Simulation summary

amorphous 2:2:1 indium-gallium-zinc oxide, In atom (bonded to 5 O at 2.10 to 2.29 Å), sample 8, generated by quenching, no defect introduced by r2SCAN (remark: such values missed their lab check, which had only other elements; a learned potential made the glass) => ¹¹⁵In C_Q -201 MHz, EFG tensor asymmetry 0.82